First-principles data

compound; case; functional; remark; result
unsupported (-101) nanosheet comprising 8 cationic layers of m-ZrO2 (P21/c); at +1.5% biaxial strain, bare; HSE06 on r²SCAN+rVV10 geometries; "not checked against measurements; the k-mesh can miss a band edge"; "two-surface average ionization energy (IE) 7.30 eV; average electron affinity (EA) of the top and bottom surfaces 1.82 eV; computed VBM–CBM gap (counting any surface states) 5.48 eV"
freestanding (100)-oriented antipolar Pbca HfO2 thin film with a thickness of 6 cation layers; indexed on a 10.0 × 5.2 × 5.0 Å cell, in-plane lattice relaxed, with areas as cut, bare; HSE06 on r²SCAN+rVV10 geometries; "this method missed its lab check; the k-mesh can miss a band edge"; ionization energy from the bulk VBM averaged over both surfaces 8.82 eV